Computed values

r2SCAN gives the Bi(V) defect (site 2 of 2) in monoclinic TiV₃O₈ (C2/m) (1 in 9) a N(E) within ~0.4 eV of E_F of 0.258 states/eV per atom, a spin polarisation in the vicinity of the Fermi level of 98.90 %, a net spin magnetic moment per cell of 7 μB and a maximum local spin moment of 0.867 μB.
PBEsol predicts that a neutral Se vacancy in MoOSe (P213) (24-atom cell) (remark: doubtful: the average over energy may be far from the value at the Fermi level itself, and can even change the other way) has a N(E) within ~0.4 eV of E_F of 0.625 states/eV per atom.
LDA gives a neutral C interstitial in AgPb (Pm-3m) (32-atom cell) a N(E) within ~0.4 eV of E_F of 0.405 states/eV per atom.
r2SCAN predicts that the Oᵢ (q = 0) defect in monoclinic Zr₆Co₄GeSi₅ (Cm) (48-atom cell) has a N(E) within ~0.4 eV of E_F of 0.652 states/eV per atom.
AM05 gives Pd substituting for Co in B2 CoFe (Pm-3m) (25% Pd) (remark: doubtful) a N(E) within ~0.4 eV of E_F of 0.921 states/eV per atom and a spin polarisation in the vicinity of the Fermi level of -67.15 %.
PBEsol gives the Zn(Pt) defect (6-fold site) in hexagonal BaPt₅ (P6/mmm) (10% Zn) (remark: doubtful: the average over energy may be far from the value at the Fermi level itself, and can even change the other way) a N(E) within ~0.4 eV of E_F of 0.638 states/eV per atom.
RPBE predicts that the Au(Ni) defect in α-nickel(II) sulfide (P6₃/mmc) (16.7% Au) has a N(E) within ~0.4 eV of E_F of 0.787 states/eV per atom.
PBEsol gives tetragonal MnFeNi₂ (P4/mmm) a N(E) within ~0.4 eV of E_F of 1.259 states/eV per atom, a spin polarisation in the vicinity of the Fermi level of 10.40 % and a maximum local spin moment of 2.542 μB.